Q: What does rev-vdW-DF2//r²SCAN+rVV10 give for the reaction HF(g) → F(surface) + 1/2 H2(g) on F adsorbed on clean Ru(0001), coverage 15.9 nm⁻² (A = 0.76 nm² per surface cell) (remark: r2SCAN+rVV10 missed its lab check)?
A: The cumulative average reaction energy up to this coverage, starting from zero is 0.05 eV.

Q: What does RPBE//r²SCAN+rVV10 give for the reaction H2O(g) → O(surface) + H2(g) on initially bare TiN(100), after adsorbing 11.2 O per nm² (0.71 nm² cell) (remark: not checked against measurements; a rebuilt layer, which a real surface needn't reach; the slab may be too thin)?
A: The cumulative average reaction energy up to this coverage, starting from zero is -0.46 eV.

Q: What does rev-vdW-DF2//r²SCAN+rVV10 give for the reaction NH3(g) → N(surface) + 3/2 H2(g) on N adsorbed on clean Cu(100), coverage 3.9 nm⁻² (A = 1.01 nm² per surface cell) (remark: r2SCAN+rVV10 missed its lab check)?
A: The cumulative average reaction energy up to this coverage, starting from zero is 1.18 eV.

Task: estimate the r²SCAN+rVV10 result for the reaction H(surface) + HF(g) → F(surface) + H2(g) on partially F-substituted Si(111):H (one H per top Si atom, 0.9 H nm⁻² exchanged for F) (A = 1.15 nm² per surface cell) (remark: this method missed its lab check on metals).
Answer: cumulative average reaction energy up to this coverage, starting from zero -1.03 eV

Q: What does HSE06//r²SCAN+rVV10 give for the reaction OH(surface) + HBr(g) → Br(surface) + H2O(g) on hydroxylated anatase TiO₂(001) surface bearing 4.7 terminal OH/nm², after 4.7 OH/nm² were substituted by Br (A = 1.28 nm² per surface cell) (remark: not checked against measurements)?
A: The cumulative average reaction energy up to this coverage, starting from zero is 0.03 eV and the mean ΔE_rxn from 3.1 nm⁻² up to this coverage is 0.06 eV.

Q: What does HSE06//r²SCAN+rVV10 give for the reaction O(surface) + F2(g) → 2 F(surface) + 1/2 O2(g) on rearranged, initially bare m-HfO₂(001) slab with O replaced at an areal density of 5.7 nm⁻² by 2 F per O (A = 1.05 nm² per surface cell) (remark: not checked against measurements)?
A: The cumulative average reaction energy up to this coverage, starting from zero is -5.38 eV.

Task: estimate the RPBE//r²SCAN+rVV10 result for the reaction HF(g) → HF(surface, split or whole) on AlN(10-10), with one F on each top Al and one H on each top N, after adsorbing 6.5 HF per nm² (A = 0.93 nm² per surface cell) (remark: not checked against measurements; a rebuilt layer, which a real surface needn't reach).
Answer: cumulative average reaction energy up to this coverage, starting from zero -0.87 eV and mean ΔE_rxn from 4.3 nm⁻² up to this coverage -1.04 eV

Q: What does r²SCAN+rVV10 give for the reaction O(g) → O(surface) on O adsorbed on clean Al(110), coverage 13.3 nm⁻² (A = 0.90 nm² per surface cell) (remark: this method missed its lab check; a rebuilt layer, which a real surface needn't reach)?
A: The cumulative average reaction energy up to this coverage, starting from zero is -7.76 eV.

Task: estimate the HSE06//r²SCAN+rVV10 result for the reaction HF(g) → HF(surface, split or whole) on initially bare InP(110), after adsorbing 8.2 HF per nm² (1.47 nm² cell) (remark: r2SCAN+rVV10 missed its lab check on metals; a rebuilt layer, which a real surface needn't reach).
Answer: cumulative average reaction energy up to this coverage, starting from zero -0.70 eV and mean ΔE_rxn from 6.1 nm⁻² up to this coverage -0.39 eV

Q: What does rev-vdW-DF2//r²SCAN+rVV10 give for the reaction 1/2 O2(g) → O(surface) on initially bare Ge(100), with buckled dimers (p(2×2)), after adsorbing 12.5 O per nm² (1.28 nm² cell) (remark: r2SCAN+rVV10 missed its lab check on metals; a rebuilt layer, which a real surface needn't reach)?
A: The cumulative average reaction energy up to this coverage, starting from zero is -2.64 eV and the mean ΔE_rxn from 9.4 nm⁻² up to this coverage is -2.46 eV.

Q: What does HSE06//r²SCAN+rVV10 give for the reaction HCl(g) → HCl(surface, split or whole) on clean (100) surface of MgO following HCl adsorption to a coverage of 11.4 molecules/nm² (A = 1.41 nm² per surface cell) (remark: not checked against measurements; a rebuilt layer, which a real surface needn't reach)?
A: The cumulative average reaction energy up to this coverage, starting from zero is -1.04 eV and the mean ΔE_rxn from 8.5 nm⁻² up to this coverage is -0.76 eV.

Task: estimate the rev-vdW-DF2//r²SCAN+rVV10 result for the reaction O(surface) + H2S(g) → S(surface) + H2O(g) on ZrO₂(-111) (monoclinic, initially bare) after O → S substitution at 5.3 nm⁻² (A = 1.33 nm² per surface cell) (remark: not checked against measurements).
Answer: cumulative average reaction energy up to this coverage, starting from zero 0.16 eV and mean ΔE_rxn from 3.0 nm⁻² up to this coverage 0.48 eV

Q: What does rev-vdW-DF2//r²SCAN+rVV10 give for the reaction 1/2 Cl2(g) → Cl(surface) on initially bare GaAs(110), after adsorbing 13.3 Cl per nm² (1.35 nm² cell) (remark: r2SCAN+rVV10 missed its lab check on metals; a rebuilt layer, which a real surface needn't reach)?
A: The cumulative average reaction energy up to this coverage, starting from zero is -1.47 eV and the mean ΔE_rxn from 11.8 nm⁻² up to this coverage is -1.16 eV.

Q: What does rev-vdW-DF2//r²SCAN+rVV10 give for the reaction OH(surface) + HBr(g) → Br(surface) + H2O(g) on Br-substituted GaN(0001) (1.0 OH replaced per nm², top Ga initially 75% OH-capped and 25% H₂O-capped) (A = 1.05 nm² per surface cell) (remark: not checked against measurements; the polar slab has an unscreened field; the starting surface has a lower form)?
A: The cumulative average reaction energy up to this coverage, starting from zero is -0.70 eV.

Q: What does rev-vdW-DF2//r²SCAN+rVV10 give for the reaction H(g) → H(surface) on originally pristine wurtzite-type ZnO(10-10) surface carrying 11.9 H adatoms per nm² (A = 1.34 nm² per surface cell) (remark: not checked against measurements)?
A: The cumulative average reaction energy up to this coverage, starting from zero is -2.67 eV.

Task: estimate the RPA@PBEsol//r²SCAN+rVV10 result for the reaction HCl(g) → HCl(surface, split or whole) on hydroxylated α-Al2O3(0001), with 15.3 bridging OH per nm², after adsorbing 4.4 HCl per nm² (1.37 nm² cell) (remark: not checked against measurements).
Answer: cumulative average reaction energy up to this coverage, starting from zero -0.45 eV